We ran harmonic transition-state theory on r²SCAN+rVV10//rev-vdW-DF2 on the reaction CH2CH(C)O* → CHCH(C)O* + H* on Mo(111) (remark: the same calculation in rev-vdW-DF2 missed its lab check on barriers) and found that its log₁₀ of the forward rate constant k_f (s⁻¹) at 200 °C is 6.4, its log₁₀ of the forward rate constant k_f (s⁻¹) at 300 °C is 7.5, its log₁₀ of the forward rate constant k_f (s⁻¹) at 400 °C is 8.3 and its log10 of the backward rate constant in site⁻¹ s⁻¹ at 300 °C and unit coverages is 3.1.
We ran harmonic transition-state theory on optB88-vdW//rev-vdW-DF2 on the reaction (EtCp)* + O* → cyclo[C(CH2CH3)CCHCHCH]* + OH* on Ru(10-15) (remark: the same calculation in rev-vdW-DF2 missed its lab check on barriers) and found that its log10 k_fwd (s⁻¹ per site, unit coverages) at 200 °C is -2.0, its log10 k_fwd (s⁻¹ per site, unit coverages) at 300 °C is 0.6, its log10 k_fwd (s⁻¹ per site, unit coverages) at 400 °C is 2.5 and its log10 of the backward rate constant in site⁻¹ s⁻¹ at 300 °C and unit coverages is 2.2.
When the elementary step COOH* + * → CO2* + H* on θ-CuAl2(001) with Al termination is calculated with harmonic transition-state theory on optB88-vdW//rev-vdW-DF2 (remark: the same calculation in rev-vdW-DF2 missed its lab check on barriers), the log₁₀ of the forward rate constant k_f (s⁻¹) at 200 °C is 5.7, the log₁₀ of the forward rate constant k_f (s⁻¹) at 300 °C is 7.0, the log₁₀ of the forward rate constant k_f (s⁻¹) at 400 °C is 7.8 and the log10 of the backward rate constant in site⁻¹ s⁻¹ at 300 °C and unit coverages is -1.0.
We ran harmonic transition-state theory on r²SCAN+rVV10//rev-vdW-DF2 on the reaction RhCp(CO)2* → RhCp(CO)* + CO* on Rh(111) precovered with 1.9 (Cp) per nm² (lateral cell area: 1.57 nm²) (remark: the same calculation in rev-vdW-DF2 missed its lab check on clean surfaces' barriers; the slab's lower magnetic state isn't used; may be too fast, as any rise to the separated fragments isn't counted) and found that its log₁₀ of the forward rate constant k_f (s⁻¹) at 200 °C is 12.0, its log₁₀ of the forward rate constant k_f (s⁻¹) at 300 °C is 12.2, its log₁₀ of the forward rate constant k_f (s⁻¹) at 400 °C is 12.3 and its decadic logarithm of the reactive sticking coefficient at 300 °C in the absence of blocking by the layer is 0.0.
We ran harmonic transition-state theory on rev-vdW-DF2 on HCOOH* dissociation to HCOO* + H* at the (211) surface of iridium (remark: this method missed its lab check on barriers) and found that its log₁₀ of the forward rate constant k_f (s⁻¹) at 200 °C is 11.6, its log₁₀ of the forward rate constant k_f (s⁻¹) at 300 °C is 11.8, its log₁₀ of the forward rate constant k_f (s⁻¹) at 400 °C is 11.9, its log10 of the backward rate constant in site⁻¹ s⁻¹ at 300 °C and unit coverages is 1.1 and its log10 of the reactive uptake coefficient per gas-surface collision at T = 300 °C is 0.0.
We ran harmonic transition-state theory on RPBE//rev-vdW-DF2 on the reaction SiHBr* → SiH* + Br* on Si-terminated tetragonal MoSi2(112) and found that its log₁₀ of the forward rate constant k_f (s⁻¹) at 200 °C is 10.7, its log₁₀ of the forward rate constant k_f (s⁻¹) at 300 °C is 11.0 and its log₁₀ of the forward rate constant k_f (s⁻¹) at 400 °C is 11.2.
When H loss from Si3H8* to form SiH3SiHSiH3* and H* on the Si-terminated (111) facet of C54-type TiSi2 already bearing 10.3 Cl adatoms per nm² (lateral cell area: 1.36 nm²) is calculated with harmonic transition-state theory on r²SCAN+rVV10//rev-vdW-DF2 (remark: the same calculation in rev-vdW-DF2 missed its lab check on clean surfaces' barriers; the surface itself rearranges; the layer rearranges into a lower form than its reference; an adsorbed state may be short-lived; it may split as it lands; the layer has a lower arrangement that the search missed; counts from the reactant's rearranged layer; the top may be too high, as its layer is in a higher form than the reactant's; may include a further rebuilding of the surface), the log₁₀ of the forward rate constant k_f (s⁻¹) at 200 °C is -11.7, the log₁₀ of the forward rate constant k_f (s⁻¹) at 300 °C is -7.7 and the log₁₀ of the forward rate constant k_f (s⁻¹) at 400 °C is -4.8.
When SiH4* + Cl* → SiH3* + HCl* on Si-terminated tetragonal WSi2(112) is calculated with harmonic transition-state theory on r²SCAN+rVV10//rev-vdW-DF2 (remark: the same calculation in rev-vdW-DF2 missed its lab check on barriers), the log10 k_fwd (s⁻¹ per site, unit coverages) at 200 °C is -4.2, the log10 k_fwd (s⁻¹ per site, unit coverages) at 300 °C is -1.5, the log10 k_fwd (s⁻¹ per site, unit coverages) at 400 °C is 0.5 and the log10 of the backward rate constant in site⁻¹ s⁻¹ at 300 °C and unit coverages is 4.6.